First-principles data

Compound & Space group & System & Theory & Electron affinity [eV] \\
\hline
Pb3SeTe2 & C2/c & (010) surface, 13.4 Å film & HSE06 & 3.61 \\
perovskite CdSnO3(1 0 0) surface & - & t_film = 5.6 Å & r2SCAN+D3(BJ)-ATM & 4.90 \\